Computed values

With PBEsol, we obtain for trigonal Pt3SnBi5(0001) surface in P31m, no. 157 a surface energy γ of 0.31 J/m².
Calculations on the (-111) surface of Sn8Ge15RuO48 in P1 with r2SCAN yield a surface energy γ of 0.96 J/m².
With r2SCAN, we obtain for trigonal Ta4Nb2W3(01-11) surface in P-3m1, no. 164 a surface energy γ of 3.07 J/m².
Calculations on the (102) surface of Sr2InF7 in P21/c with r2SCAN yield a surface energy γ of 0.50 J/m².
Calculations on trigonal Ba24Zr5ReO36(11-20) surface in P-3, no. 147 with r2SCAN yield a surface energy γ of 0.65 J/m².
With r2SCAN, we obtain for L12 ZrIr3(2 2 1) surface a surface energy γ of 2.83 J/m².
With r2SCAN+rVV10, we obtain for monoclinic CaZn2Si2(1 0 -1) surface in C2/m, no. 12 a surface energy γ of 0.94 J/m².
With r2SCAN, we obtain for rhombohedral BaSnF6(10-10) surface in R-3, no. 148 a surface energy γ of 0.37 J/m².